DFT results

GGA-PBEsol predicts that CdSe [P42/mnm] (+1.2% [110]/[001] shear strain) (remark: without LO-TO splitting) has a highest Γ-point phonon frequency of 196 cm⁻¹.